DFT results

LaPt2Sn2 [P4/nmm] / DFT (PBE) / net magnetic moment μ 0.00 Bohr magnetons per atom
tetragonal TaNi6Al [#123] / DFT (r2SCAN) / net magnetic moment μ 0.00 Bohr magnetons per atom